First-principles data

At the PBEsol+SOC level, orthorhombic TmAgSe2 (001) [P212121] (6.8 Å film) shows a calculated Eg of 0.00 eV.
According to HSEsol, rhombohedral Bi3S4 [R-3m] has a calculated Eg of 0.00 eV.
According to HISS, monoclinic CaAgGe2 (010) [P21/m] (4.2 Å film) has a calculated Eg of 0.00 eV.
According to LAK, rhombohedral KN3 [R-3m] has a calculated Eg of 4.13 eV.
At the HSE12 level, rhombohedral Ag6Cu [R-3] shows a calculated Eg of 0.00 eV.
According to HSE06, monoclinic MgY2HfO6 (010) [P21/c] (5.7 Å film) has a calculated Eg of 4.45 eV.
According to HSE06, monoclinic Sc5Co [C2/m] has a calculated Eg of 0.00 eV.
At the HSEsol level, orthorhombic Mg2Rh3In (100) [Cmmm] (11.0 Å film) shows a calculated Eg of 0.00 eV.
At the PBEsol level, orthorhombic MgPd2 (100) [Pnma] (10.9 Å film) shows a calculated Eg of 0.00 eV.
At the GW (G0W0@HSE06) level, Ca2Mg2SiGe [Imma] (remark: doubtful) shows a calculated Eg of 0.63 eV.
According to TM, tetragonal In2AlTe4 (101) [I-42m] (5.7 Å film) has a calculated Eg of 0.00 eV.
According to TASK, monoclinic Ba8Zn4N4SbAs2P [Cm] has a calculated Eg of 1.46 eV.
According to HISS, antifluorite Mg2C (110) (15.3 Å film) has a calculated Eg of 1.60 eV.
According to PBEsol, AlO [Immm] has a calculated Eg of 1.78 eV.
At the r²SCAN level, tetragonal TaWSi4 (101) [P4/mmm] (12.0 Å film) shows a calculated Eg of 0.00 eV.
At the LDA level, orthorhombic HfTiV2Ge2 [Cmcm] shows a calculated Eg of 0.00 eV.
At the HSE06 level, the (100) surface of Au2In2Bi [Cmc21] (6.4 Å film) shows a calculated Eg of 0.00 eV.
According to HSE06, Ti6C3SO [C2] has a calculated Eg of 0.00 eV.
According to HISS, monoclinic Al5P3As2 (100) [C2] (4.4 Å film) has a calculated Eg of 0.00 eV.
According to HSE06, the (110) surface of Hf2ZrNi [P4/mmm] (8.9 Å film) has a calculated Eg of 0.00 eV.
According to HSE06, monoclinic MgZnGe4O10 [C2] has a calculated Eg of 4.18 eV.
At the optB88-vdW level, InPd2SbBi [C2/m] shows a calculated Eg of 0.00 eV.
According to HSE06, the (001) surface of Y2PbTe4 [C2/m] (20.4 Å film) has a calculated Eg of 0.97 eV.
According to HSE06, orthorhombic YIrGe (010) [Pnma] (4.3 Å film) has a calculated Eg of 0.00 eV.